Computed values

When a surface Ir atom (bonded to 9 Ir, and to C of the adsorbate; 1.2 Å below the adsorbate-free surface's top heavy atom) beside intact adsorbed CpH on (2×2) phase of fcc-site O on Ir(111) at 1/4 ML coverage (areal coverage of 0.98 per square nanometer) is calculated with r²SCAN+rVV10 (remark: a bond of the surface opens), the d_min(Ir–Ir) is 2.65 angstrom, the longest Ir–Ir bond length is 2.82 angstrom and the iridium–carbon bond distance to the adsorbate is 2.13 angstrom.